DFT results

When TiCoNiSi₂ [I-4m2] is calculated with GGA-PBEsol, the theoretical density is 5.884 g/cm³, the average distance from each atom to its closest neighbor is 2.331 Å, the unit-cell parameter a is 3.568 Å, the length of lattice vector c is 9.826 Å and the avg. NN distance at the Ti site (16 neighbors) is 2.901 Å. We ran LDA on Ag₂GaVTe₄ [I-4] and found that its theoretical density is 6.195 g/cm³, its average distance from each atom to its closest neighbor is 2.603 Å, its unit-cell parameter a is 6.129 Å, its length of lattice vector c is 12.09 Å and its avg. NN distance at the V site (4 neighbors) is 2.563 Å. When Mo₂S₃Se [P3m1] is calculated with rev-vdW-DF2, the theoretical density is 5.581 g/cm³, the average distance from each atom to its closest neighbor is 2.447 Å, the unit-cell parameter a is 3.209 Å, the length of lattice vector c is 12.24 Å and the avg. NN distance at the Mo site (6 neighbors) is 2.460 Å. When AlInCu₂ [P2/m] is calculated with GGA-PBE, the theoretical density is 6.862 g/cm³, the average distance from each atom to its closest neighbor is 2.645 Å, the unit-cell parameter a is 4.508 Å, the unit-cell edge length b is 3.183 Å, the length of lattice vector c is 4.873 Å and the interaxial angle β in the conventional cell is 111.5 °. We ran GGA-PBEsol on WC-type MoN [P-6m2] and found that its theoretical density is 9.207 g/cm³, its average distance from each atom to its closest neighbor is 2.167 Å, its unit-cell parameter a is 2.846 Å, its length of lattice vector c is 2.827 Å and its avg. NN distance at the Mo site (6 neighbors) is 2.167 Å. In the lab, MoN (P-6m2) shows a = 2.86, c = 2.8 Å (Bh (WC type)). In the lab, MoN (hexagonal) shows a density of 9.2 g/cm³ (298 K). When Al₄Te₂SeS [Pm] is calculated with PBE+D3(BJ), the theoretical density is 3.683 g/cm³, the average distance from each atom to its closest neighbor is 2.460 Å, the unit-cell parameter a is 6.642 Å, the unit-cell edge length b is 3.866 Å, the length of lattice vector c is 8.694 Å and the interaxial angle β in the conventional cell is 106.8 °. We ran LDA on Ge₃C [P6₃mc] and found that its theoretical density is 5.733 g/cm³, its average distance from each atom to its closest neighbor is 2.104 Å, its unit-cell parameter a is 3.563 Å, its length of lattice vector c is 12.12 Å and its avg. NN distance at the C site (4 neighbors) is 2.096 Å. When NiSi2 [Fm-3m] (-1.2% biaxial strain in the (001) plane) is calculated with GGA-PBE, the theoretical density is 4.746 g/cm³, the average distance from each atom to its closest neighbor is 2.355 Å, the minimum first-shell distance around Si is 2.355 Å, the distance from Si to its farthest first-shell neighbor is 2.355 Å and the ε_⊥ (normal to the (001) plane) is 1.700 %. Experimentally, unstrained NiSi2 (Fm-3m) has a density of 4.83 g/cm³. We ran GGA-PBEsol on Sn₂SSe [P4/nmm] and found that its theoretical density is 5.782 g/cm³, its average distance from each atom to its closest neighbor is 2.872 Å, its unit-cell parameter a is 4.138 Å, its length of lattice vector c is 11.69 Å and its avg. NN distance at the Sn site (6 neighbors) is 2.925 Å. When TiNbCAs [R3m] is calculated with GGA-PBEsol, the theoretical density is 6.926 g/cm³, the average distance from each atom to its closest neighbor is 2.291 Å, the unit-cell parameter a is 3.242 Å, the length of lattice vector c is 18.00 Å and the avg. NN distance at the As site (6 neighbors) is 2.657 Å. When Li₅NbO₅ [C2/m] is calculated with GGA-PBE, the theoretical density is 3.169 g/cm³, the average distance from each atom to its closest neighbor is 1.972 Å, the unit-cell parameter a is 9.770 Å, the unit-cell edge length b is 4.033 Å, the length of lattice vector c is 5.832 Å and the interaxial angle β in the conventional cell is 108.8 °. When PbSi2 [I-4m2] is calculated with GGA-PBE, the theoretical density is 5.439 g/cm³, the average distance from each atom to its closest neighbor is 2.557 Å, the unit-cell parameter a is 4.207 Å, the length of lattice vector c is 18.17 Å and the avg. NN distance at the Pb site (4 neighbors) is 2.668 Å.